PBEsol on r2SCAN geometries gives S_Ta at the (112) CTB in Ta (elemental tantalum) (No. 229) (after sliding sideways from the ideal structure) (remark: not checked against measurements; the reference site may not be converged; a lower structure may be missing) an E$_{seg}$ at the site nearest the fault plane, negative for binding of -0.355 eV and a minimum segregation energy among sites near the fault, negative if attractive of -0.417 eV.

r2SCAN gives Mn_Ga at the (111) CTB in GaSb (gallium(III) antimonide) (No. 216) (a rotation twin, charge -1) (remark: not checked against measurements) a dopant segregation energy at the site closest to the fault plane, taken from the side of the polar fault with the lower dopant energy, negative values meaning segregation is favored of -0.010 eV.